1. CaAgScS3 (No. 11): DFT (r2SCAN) bulk modulus 61 GPa
2. CsMoO2(PO4) (No. 70): DFT (r2SCAN) gap slope with pressure 43.8 meV/GPa, calculated gap slope with log volume -2.16 eV, hydrostatic bulk modulus 49.5 GPa